Calculated properties

Crystal  Symmetry  Case  Method  Theoretical band gap [eV]
PbCdSn2Se4  C2/m  ε_biax = -1.5% in the (010) plane  DSH+SOC  0.43